WTe₂ (Pnnm)
functional: r2SCAN+rVV10
enthalpy of formation: 0.14 eV/atom
expt.: WTe2 (Pmn21): formation enthalpy -38 kJ/mol (single crystal, 298.15 K, fluorine combustion calorimetry)